Simulation summary

Formula & Symmetry & System & Theory & Result \\
\hline
InAlSb2 & P-4m2 & (112) surface, ending in InAlSb2 over InAlSb2 & r2SCAN+rVV10 & Δz of surface Sb (positive away from the slab center) 0.29 Å; Δz of surface Al (positive away from the slab center) -0.57 Å; Δz of surface In (positive away from the slab center) -0.49 Å \\
ScRh2Ge & I4/mmm & (112) surface, ending in ScRh2Ge over ScRh2Ge & DFT-r2SCAN & Δz of surface Rh (positive away from the slab center) -0.20 Å; Δz of surface Sc (positive away from the slab center) 0.11 Å; Δz of surface Ge (positive away from the slab center) -0.02 Å \\
CsNaMoO$_4$·2H$_2$O(101) surface & P2$_1$2$_1$2$_1$, orthorhombic & top layer O, then Cs & DFT-r2SCAN & Δz of surface O (positive away from the slab center) -0.06 Å \\
HfCoSi & Pnma & (101) surface, ending in Hf2Si over Co & DFT-r2SCAN & Δz of surface Hf (positive away from the slab center) -0.12 Å; Δz of surface Si (positive away from the slab center) -0.07 Å \\
PdTe$_2$O$_5$(100) surface & C2/c, monoclinic & top layer Te, then 2 O & r2SCAN+rVV10 & Δz of surface Te (positive away from the slab center) -0.06 Å \\
barium trimolybdate(001) surface & P2$_1$/c, monoclinic & top layer O, then O and Ba & DFT-r2SCAN & Δz of surface O (positive away from the slab center) -0.09 Å \\
Zr$_2$O(AsO$_4$)$_2$(001) surface & C2/m, monoclinic & top layer ZrO$_3$, then OAs & DFT-r2SCAN & Δz of surface Zr (positive away from the slab center) -0.32 Å \\
Bi$_3$NbO$_7$(010) surface & C222$_1$, orthorhombic & top layer O (out of 4 O), then 2 Bi, 3 O (out of 4 O) and 2 O & DFT-r2SCAN & Δz of surface O (positive away from the slab center) -0.49 Å \\